First-principles data

Task: estimate the r2SCAN+rVV10 result for Nb$_{5}$N$_{6}$(10$\bar{1}$0) covered by scandium monoselenide (100).
Answer: ideal work of separation (W$_{sep}$) 3.24 J m⁻², shortest interfacial contact distance 2.21 angstrom and work function of ScSe minus that of Nb$_{5}$N$_{6}$ 0.0590 eV

Q: What does r2SCAN+rVV10 give for Pnma SrHfO3(010) on I4mm Pb2ZrTiO6(110) [perovskite (100)]?
A: The ideal work of separation (W$_{sep}$) is 2.94 J m⁻², the shortest interfacial contact distance is 1.93 angstrom and the interface dipole potential is -1.55 eV.

Task: estimate the r2SCAN+rVV10 result for niobium arsenide (101) covered by cesium(110).
Answer: ideal work of separation (W$_{sep}$) 1.25 J m⁻², shortest interfacial contact distance 3.27 angstrom and work function of Cs minus that of NbAs -3.20 eV

Task: estimate the r2SCAN+rVV10 result for tantalum carbide (100) covered by gold(100).
Answer: ideal work of separation (W$_{sep}$) 1.87 J m⁻², shortest interfacial contact distance 2.29 angstrom and work function of Au minus that of TaC 1.49 eV

Q: What does r2SCAN+rVV10 give for cadmium oxide (100) covered by copper(100) (remark: this method failed a lab check: work of separation)?
A: The ideal work of separation (W$_{sep}$) is 1.51 J m⁻².

Q: What does r2SCAN+rVV10 give for P63/mmc Ti(10-11) on P6322 CaTa4O11(11-20) (remark: this method failed a lab check: work of separation)?
A: The ideal work of separation (W$_{sep}$) is 3.06 J m⁻².

Task: estimate the r2SCAN+rVV10 result for lanthanum hafnate (110) covered by calcium fluoride (110).
Answer: ideal work of separation (W$_{sep}$) 1.10 J m⁻², shortest interfacial contact distance 2.25 angstrom and interface dipole potential -0.263 eV

Q: What does r2SCAN+rVV10 give for CaMg$_{2}$Sb$_{2}$(0001) covered by calcium sulfide (100)?
A: The ideal work of separation (W$_{sep}$) is 0.796 J m⁻², the shortest interfacial contact distance is 2.55 angstrom and the interface dipole potential is -0.831 eV.

Q: What does r2SCAN+rVV10 give for Ge$_{2}$As$_{2}$Te$_{5}$(0001) covered by tetragonal hafnium oxide (101)?
A: The ideal work of separation (W$_{sep}$) is 0.350 J m⁻², the shortest interfacial contact distance is 3.05 angstrom and the interface dipole potential is 0.719 eV.

Task: estimate the r2SCAN+rVV10 result for SrSi$_{6}$N$_{8}$(010) covered by tungsten disulfide (0001).
Answer: ideal work of separation (W$_{sep}$) 0.302 J m⁻², shortest interfacial contact distance 3.13 angstrom and interface dipole potential 0.0131 eV

Task: estimate the r2SCAN+rVV10 result for chromium sulfide bromide (001) covered by gallium(II) sulfide (0001).
Answer: ideal work of separation (W$_{sep}$) 0.177 J m⁻², shortest interfacial contact distance 3.60 angstrom and interface dipole potential -0.00117 eV

Task: estimate the r2SCAN+rVV10 result for magnesium chloride (0001) covered by hexagonal carbon(0001) (remark: this method failed a lab check: work of separation).
Answer: ideal work of separation (W$_{sep}$) 0.281 J m⁻²